| crystal | theory | shortest adsorbate-surface Ru-Ru bond length [Å] | shortest C-Ru distance (adsorbate C, surface Ru) [Å] | maximum Ru–C bond distance in the adsorbate [Å] | length of the longest C-C bond within the adsorbed species [Å] | Ru-O bond length of the adsorbed species [Å] | maximum C–O bond distance in the adsorbate [Å] |
|---|---|---|---|---|---|---|---|
| Ru(cyclo[CCHCHCHCH])(CH3)(CO)2 adsorbed on Ru(0001) | rev-vdW-DF2 | 2.52 | 2.02 | 2.07 | 1.49 | 2.22 | 1.25 |